According to DFT-PBEsol, Mn2Au10AlIn in I4/mmm (remark: doubtful: the cell and its end members may not have kept one structure) has a mixing energy relative to MnAu5In and MnAu5Al in the P4/mmm structure of 27.22 meV/atom.